band alignment (HSE06, as a correction to r2SCAN+rVV10) gives Mo2GaLiO8 (10-1) (P-1, triclinic) (remark: about 0.5 eV more on a face of like energy) a barrier for holes from CdTe by HSE06 at the most stable face of 3.48 eV.